reduced-density amorphous InGaZnO4 (ρ = 5.53 g cm⁻³), Ga atom (bonded to 5 O; to 4 O without the defect; 3.00 Å from the defect) at interstitial H (charge -1; as a hydroxyl; nearest metals Ga at 2.3 Å, Zn at 2.6 Å, In at 2.8 Å, In at 2.8 Å and Zn at 2.9 Å) by r2SCAN meta-GGA (remark: not checked against measurements; a learned potential made the glass; it may ionize in a larger cell; metals trap two of the electrons, and in HSE06 such forms are almost never as stable as charge +1; includes a lasting rearrangement of the glass; without the cell's charged background, about 0.2 eV higher per unit of positive charge; with the core hole its sign may differ) → Ga 1s binding energy shift in the initial-state approximation, relative to the Ga mean in the pristine film -0.56 eV, Ga 1s binding energy shift without final-state effects, relative to the same atom in the absence of the defect -0.11 eV